DFT results

Q: What does HSE06 ΔSCF on r²SCAN+rVV10 geometries give for a surface Hf atom (bonded to 6 O and H, and to C of the adsorbate; 1.8 Å below the adsorbate-free surface's top heavy atom) beside the adsorbed product of the step O-H* + Hf(MeCp)2Me(OMe) → O-Hf(MeCp)Me(OMe)* + MeCpH on (-111)-oriented monoclinic HfO$_{2}$ after surface hydroxylation (2.3 × 10¹⁴ terminal and 2.3 × 10¹⁴ bridging OH groups/cm²) (0.76 nm⁻² coverage) (remark: its lab check passed, but had no case like this; the product may have lower forms; less sure for a transition metal in a compound)?
A: The core-level Hf 4f7/2 binding-energy shift (relative to the substrate's own line) is 0.15 eV.